Calculated properties

gaseous TeMe(SH) (name: methyl(sulfanyl)tellurium) was studied in binary-encounter-Bethe (BEB) theory on Hartree-Fock orbitals with an ωB97M-V threshold (remark: this method missed its lab check), where its peak total electron-impact ionisation cross-section equals 12.3 Å².
gaseous ZnHBr (name: bromohydridozinc) was studied in binary-encounter-Bethe (BEB) theory on Hartree-Fock orbitals with an ωB97M-V threshold (remark: this method missed its lab check), where its peak total electron-impact ionisation cross-section equals 7.46 Å².
gaseous TeHBr (name: bromohydridotellurium) was studied in binary-encounter-Bethe (BEB) theory on G0W0 levels//ωB97X-D3(BJ) (remark: this method missed its lab check), where its peak total electron-impact ionisation cross-section equals 10.4 Å².
Within binary-encounter-Bethe (BEB) theory on Hartree-Fock orbitals with an ωB97M-V threshold, gaseous Si(CH2SiMe3)(OMe)3 (name: trimethoxy(trimethylsilylmethyl)silane) (remark: this method missed its lab check) is found to have a peak total electron-impact ionisation cross-section of 29.2 Å².
Within binary-encounter-Bethe (BEB) theory on G0W0 levels//ωB97X-D3(BJ), gaseous SiMe2(NCO) (name: (isocyanato)dimethylsilicon) (remark: this method missed its lab check) is found to have a peak total electron-impact ionisation cross-section of 14.2 Å².
gaseous Al(vinyl) (name: vinylaluminium) was studied in binary-encounter-Bethe (BEB) theory on G0W0 levels//ωB97X-D3(BJ) (remark: this method missed its lab check), where its peak total electron-impact ionisation cross-section equals 9.25 Å².
gaseous Pt(MeCp)Me2(NH2) (name: amidodimethyl(methylcyclopentadienyl)platinum) was studied in binary-encounter-Bethe (BEB) theory on Hartree-Fock orbitals with an ωB97M-V threshold (remark: not checked against measurements), where its peak total electron-impact ionisation cross-section equals 27.8 Å² and its electron energy at which the ionization cross section peaks equals 76 eV.
Within binary-encounter-Bethe (BEB) theory on G0W0 levels//ωB97X-D3(BJ), gaseous TaCl4(NEtMe) (name: tetrachloro(ethylmethylamido)tantalum) (remark: not checked against measurements) is found to have a peak total electron-impact ionisation cross-section of 29.3 Å² and an electron energy at which the ionization cross section peaks of 70 eV.
Within binary-encounter-Bethe (BEB) theory on Hartree-Fock orbitals with an ωB97M-V threshold, gaseous GeH3(NCO) (name: (isocyanato)germane) (remark: this method missed its lab check) is found to have a peak total electron-impact ionisation cross-section of 8.14 Å².
gaseous WCl5(PMe3) (name: pentachloro(trimethylphosphine)tungsten) was studied in binary-encounter-Bethe (BEB) theory on G0W0 levels//ωB97X-D3(BJ) (remark: not checked against measurements), where its peak total electron-impact ionisation cross-section equals 36.4 Å² and its electron energy at which the ionization cross section peaks equals 68 eV.
gaseous ZnCp2 (name: bis(cyclopentadienyl)zinc) was studied in binary-encounter-Bethe (BEB) theory on G0W0 levels//ωB97X-D3(BJ) (remark: this method missed its lab check), where its peak total electron-impact ionisation cross-section equals 26.7 Å².
Within binary-encounter-Bethe (BEB) theory on G0W0 levels//ωB97X-D3(BJ), gaseous SiMe2Br (name: bromodimethylsilicon) (remark: this method missed its lab check) is found to have a peak total electron-impact ionisation cross-section of 14.4 Å².
gaseous FNO2 (name: nitryl fluoride) was studied in binary-encounter-Bethe (BEB) theory on G0W0 levels//ωB97X-D3(BJ) (remark: this method missed its lab check), where its peak total electron-impact ionisation cross-section equals 5.47 Å².
gaseous MnO2 (name: manganese dioxide) was studied in binary-encounter-Bethe (BEB) theory on G0W0 levels//ωB97X-D3(BJ) (remark: not checked against measurements), where its peak total electron-impact ionisation cross-section equals 6.69 Å² and its electron energy at which the ionization cross section peaks equals 100 eV.
gaseous SnMe3(OH) (name: hydroxotrimethyltin) was studied in binary-encounter-Bethe (BEB) theory on G0W0 levels//ωB97X-D3(BJ) (remark: this method missed its lab check), where its peak total electron-impact ionisation cross-section equals 15.7 Å².
Within binary-encounter-Bethe (BEB) theory on G0W0 levels//ωB97X-D3(BJ), gaseous RhBr(CO)2 (name: bromodicarbonylrhodium) (remark: not checked against measurements) is found to have a peak total electron-impact ionisation cross-section of 15.9 Å² and an electron energy at which the ionization cross section peaks of 78 eV.
gaseous BCl2(OMe) (name: dichloro(methoxy)borane) was studied in binary-encounter-Bethe (BEB) theory on Hartree-Fock orbitals with an ωB97M-V threshold (remark: this method missed its lab check), where its peak total electron-impact ionisation cross-section equals 11.4 Å².
Within binary-encounter-Bethe (BEB) theory on G0W0 levels//ωB97X-D3(BJ), gaseous AlH3 (name: aluminium trihydride) (remark: this method missed its lab check) is found to have a peak total electron-impact ionisation cross-section of 4.74 Å².
gaseous MgHEt (name: ethylhydridomagnesium) was studied in binary-encounter-Bethe (BEB) theory on Hartree-Fock orbitals with an ωB97M-V threshold (remark: this method missed its lab check), where its peak total electron-impact ionisation cross-section equals 9.55 Å².
Within binary-encounter-Bethe (BEB) theory on G0W0 levels//ωB97X-D3(BJ), gaseous BaO (name: barium monoxide) (remark: this method missed its lab check; too low, as an outer core shell is left out) is found to have a peak total electron-impact ionisation cross-section of 10.3 Å².
gaseous Te(NMe2)(OH) (name: (dimethylamido)(hydroxo)tellurium) was studied in binary-encounter-Bethe (BEB) theory on Hartree-Fock orbitals with an ωB97M-V threshold (remark: this method missed its lab check), where its peak total electron-impact ionisation cross-section equals 14.0 Å².
gaseous GeCl2(NHMe2) (name: dichloro(dimethylamine)germanium) was studied in binary-encounter-Bethe (BEB) theory on Hartree-Fock orbitals with an ωB97M-V threshold (remark: this method missed its lab check), where its peak total electron-impact ionisation cross-section equals 17.4 Å².
Within binary-encounter-Bethe (BEB) theory on G0W0 levels//ωB97X-D3(BJ), gaseous NbCl4(OSiMe3) (name: tetrachloro(trimethylsiloxo)niobium) (remark: not checked against measurements) is found to have a peak total electron-impact ionisation cross-section of 32.3 Å² and an electron energy at which the ionization cross section peaks of 71 eV.
gaseous Hf(NMe2)3(OEt) (name: tris(dimethylamido)(ethoxo)hafnium) was studied in binary-encounter-Bethe (BEB) theory on G0W0 levels//ωB97X-D3(BJ) (remark: not checked against measurements), where its peak total electron-impact ionisation cross-section equals 39.4 Å² and its electron energy at which the ionization cross section peaks equals 74 eV.